Li$_2$TaSbO$_6$ (space group R$\bar{3}$) by revTPSS -> hole mass (harmonic mean over directions) 2.013 m_e